DFT results

NbSiC₂ in No. 186, Sc(Nb) center, 1 in 8 by GGA-PBE → DOS near E_F (about ±0.4 eV) 0.340 states/eV per atom
Co₂ZrSi₂ in No. 139 by GGA-PBEsol → DOS near E_F (about ±0.4 eV) 0.570 states/eV per atom
siderite (FeCO₃) by r²SCAN → DOS near E_F (about ±0.4 eV) 0.514 states/eV per atom, spin polarization around the Fermi energy -100 %, maximum local spin moment 3.466 μ_B; vs experimental value: ordered moment 5 μB (calcite type, for Fe, neutron diffraction)
Cr2Se3 in R-3, neutral Cr vacancy (site 3 of 3), 30-atom cell by GGA-PBEsol → DOS near E_F (about ±0.4 eV) 0.447 states/eV per atom, spin polarization around the Fermi energy -2.29 %, net μ_spin per cell 1.057 μ_B, maximum local spin moment 2.665 μ_B